Computed values

Calculations on Mg6Cd2Zn4Te3S9 (Pm) with DFT (r2SCAN) (remark: doubtful: it includes the strain energy of another functional's geometry) yield an energy of mixing from Mg3CdZn2S6 and Mg3CdZn2Te6 in the R3m structure of 75.60 meV/atom.